DFT results

Q: What does HSE06 on r2SCAN geometries give for an O atom (bonded to 3 In and 1 Ga; 2.83 Å from the defect) (the higher in coupling of 2 such) at an O vacancy holding one H (charge +1; as H on metal; the missing O was bonded to 4 In; nearest metals In at 2.0 Å, In at 2.3 Å, In at 2.6 Å, In at 2.7 Å and Ga at 3.4 Å) in a-In–Ga–Zn–O with cation ratio In:Ga:Zn = 10:1:1 (remark: such values missed their lab check; a learned potential made the glass)?
A: The ¹⁷O quadrupolar coupling constant C_Q is 3.01 MHz.

Q: What does DFT-r2SCAN give for the O atom (of those within 4 Å) whose 1s level changes most at an O vacancy holding one H (charge -1; with two electrons trapped on metals) in a-In–Ga–Zn–O with cation ratio In:Ga:Zn = 2:1:3 (remark: such values missed their lab check; a learned potential made the glass; some sites may ionize in a larger cell; some sites include a lasting rearrangement of the glass; most sites are probably less stable than at charge +1)?
A: The 6-site mean of the magnitude of C_Q = eQV_zz/h for O-17 is 3.55 MHz, the smallest absolute ¹⁷O NQCC (C_Q) of 6 oxygen sites is 2.20 MHz, the unsigned ¹⁷O QCC (C_Q), max. over 6 sites is 5.05 MHz and the 1σ variation over 6 sites in the unsigned ¹⁷O NMR quadrupolar coupling C_Q is 1.17 MHz.

Task: estimate the RPBE ΔSCF on r2SCAN+rVV10 geometries result for a C atom (bonded to 3 H and O; one of 3 alike) of intact adsorbed Si(nPr)(OMe)3 on adsorbate-free Cu(111) (coverage 0.67 per nm²) (remark: its lab check passed, but had no case like this).
Answer: C 1s XPS peak position on a Fermi-referenced binding-energy scale calibrated with one measured line 286.53 eV

Task: estimate the PBEsol on r2SCAN+rVV10 geometries result for Zr in place of Ga at the 180° domain wall on (10-10) in wurtzite GaN (the zigzag inversion boundary IDB*, charge +1, one defect per 99 Å² of wall, wall moving held flat) (remark: not checked against measurements; uncorrected for its images' field, which can attract the wall).
Answer: ΔE‡ of the domain-wall step through the defect, easier direction 2.849 eV, domain-wall step barrier through the defect, harder direction 2.852 eV, overall barrier to wall passage through the defect, lower-barrier direction 3.384 eV and highest overall energy barrier for domain-wall motion past the defect in the harder direction 3.421 eV

Task: estimate the RPBE//rev-vdW-DF2 result for the *Si(CH<sub>3</sub>)(OC(CH<sub>3</sub>)(CHC(CH<sub>3</sub>)(O))) → *SiOC(CH<sub>3</sub>)(CHC(CH<sub>3</sub>)(O)) + *CH<sub>3</sub> step on molybdenum (110).
Answer: energy barrier for the surface reaction from the adsorbed initial state 1.51 eV

Task: estimate the transition-state theory on r2SCAN+rVV10 result for the reaction O-[C3H9Si]* + InCp → O-In* + [C3H9Si]C5H5 (InCp = (cyclopentadienyl)indium) at a full inhibitor layer of (dimethylamino)trimethylsilane (bound by SiMe3(NMe2) + H* → SiC3H9* + C2H7N; 2.8 per nm²), less one molecule per cell, on amorphous SiO2 with 4.1 OH per nm² (1.45 nm² cell, gas at 10 Pa) (remark: not checked against measurements; one patch of a glass that a learned potential made; the slab has a lower form; with estimated vibrations).
Answer: log10 of the prefactor of the reaction from the adsorbed state in s⁻¹ at 250 °C 12.8 and log10 of the forward rate constant from the adsorbed state (s⁻¹) at 250 °C -11.8

Task: estimate the r2SCAN with semicore states result for an O atom (bonded to 1 Ga and 2 Zn at 1.80 to 1.96 Å) in amorphous ternary oxide containing gallium and zinc in a mole ratio of 1 to 2 (defect-free, quenched sample 2) (remark: such values missed their lab check; a learned potential made the glass).
Answer: ¹⁷O quadrupolar coupling constant C_Q 5.68 MHz

Q: What does r2SCAN with HSE06 band edges give for barium incorporated on the silicon sublattice in 4H-SiC (on the 2a site with 4 C neighbours at a mean 1.88 Å) (remark: such peaks were too low in GaN)?
A: The vertical emission energy for radiative hole capture by the -1 state is 1.39 eV.

Q: What does r2SCAN+rVV10 give for rock salt Al0.67Sc0.33N with Ti on 2.08% of the cation sites and C on 2.08% of the anion sites (stress-free, one quasi-random Al31Sc16TiCN47 cell)?
A: The effective coordination number around Al is 5.8, the d<sub>mean</sub>(Al), bond length is 2.071 Å, the effective coordination number around Sc is 5.9, the d<sub>mean</sub>(Sc), bond length is 2.164 Å, the effective coordination number around Ti is 5.7 and the d<sub>mean</sub>(Ti), bond length is 2.082 Å.

Q: What does ωB97M-V//r2SCAN+rVV10 give for the reaction O-H* + TiCl4 → O-TiCl3* + HCl (first ligand exchange) on a-Ta<sub>2</sub>O<sub>5</sub> with 4.7 OH/nm² (1.27 nm² cell) (remark: not checked against measurements; one patch of a glass that a learned potential made)?
A: The adsorption energy before reaction (negative if bound) is -1.19 eV, the E(separated products) − E(separated reactants) is -0.76 eV, the overall reaction energy at the best site found, separated reactants to separated products is -0.99 eV, the energy of reaction from isolated reactants to adsorbed products, before any product desorbs is -1.14 eV and the ΔE<sub>des</sub> of the gaseous product is 0.38 eV.

Q: What does r2SCAN+rVV10 give for Zr-doped polar orthorhombic HfO<sub>2</sub> (Pca2₁) with Zr on 50% of cation sites (stress-free, one quasi-random Hf16Zr16O64 cell, uniform polarization reversal with the polar and spacer layers swapping roles) (remark: not checked against measurements)?
A: The reaction energy of polarization switching, E<sub>final</sub> − E<sub>initial</sub>, without dopant rearrangement is 0.1 meV per formula unit and the P<sub>sp</sub> (half the switching charge along c) is 53.8 μC/cm².

Task: estimate the DFT-r2SCAN result for an In atom (neighbours O at 2.06, 2.11, 2.16, 2.16 and 2.32 Å; nearest metal In at 3.08 Å; 2.2 Å from the defect) at an O vacancy (charge +1; the missing O was bonded to 3 In and 1 Zn; nearest metals In at 2.2 Å, In at 2.3 Å, Zn at 2.6 Å, In at 2.6 Å and Ga at 3.3 Å) in a-In–Ga–Zn–O with cation ratio In:Ga:Zn = 4:1:1 (remark: not checked against measurements; a learned potential made the glass; it may ionize in a larger cell; this method's Ga and In couplings were 30 to 70% too small in two measured radicals; the isotropic part lacks core polarization; this form is never the stable one in HSE06).
Answer: ¹¹⁵In Fermi contact hyperfine coupling 658 MHz, principal ¹¹⁵In hyperfine coupling constant of least magnitude 636 MHz, principal value of A(¹¹⁵In) with the second-largest magnitude 637 MHz and largest-magnitude principal value of the ¹¹⁵In hyperfine tensor 702 MHz

Task: estimate the r2SCAN-D4//PBE0-D3(BJ) result for the gas-phase reaction Rh(hfac)3 + NH3 → Rh(NH2)(hfac)2 + Hhfac (hfac: hexafluoroacetylacetonato) (remark: not checked against measurements).
Answer: molar enthalpy of reaction, Δ_rH_m, at 298 K 161.4 kJ mol⁻¹

Task: estimate the r2SCAN-D4/SMD//B3LYP-D4 result for the aqueous oxidation of the Ge-Ge bond of Ge(GeH3)(SiH3)(OH)-GeH3 (a cluster model of SiGe) by HO2⁻ (3 further explicit waters, etchant at 1 mol/L, one-step oxidation) (remark: this method missed its lab check).
Answer: Gibbs free energy of the reactant complex relative to the separated reactants at 25 °C 7.8 kJ mol⁻¹, Gibbs energy of the transition state relative to the separated reactants (2 Ge-O bonds form, Ge-Ge breaks, O-O breaks and H transfer, 25 °C) 38.6 kJ/mol and ΔG(separated reactants → product complex) at 25 °C -346.6 kJ mol⁻¹

Task: estimate the a collision-limit estimate on CCSD(T)//PBE0-D3(BJ) result for the gas-phase reaction Y(OSiMe3)3 → Y(OSiMe3)2 + OSiMe3 (remark: not checked against measurements).
Answer: upper bound on log10(k∞/s⁻¹) at 200 °C -42.5, upper bound on log10(k∞/s⁻¹) at 300 °C -31.9 and upper bound on log10(k∞/s⁻¹) at 400 °C -24.4

Task: estimate the r2SCAN+rVV10 result for a 4-atom Ni cluster on Co(0001) (unreacted with the surface) (remark: this method missed its lab check).
Answer: energy of the heaped or upright form less the flat-lying form 1.22 eV